Calculated properties

According to r²SCAN-D4//ωB97X-D3(BJ), YCl3 + SiH2Cl2 → YHCl2 + SiHCl3 (gas-phase ligand exchange) (remark: not checked against measurements) has a ΔH_rxn at 298 K of 140.9 kJ mol⁻¹.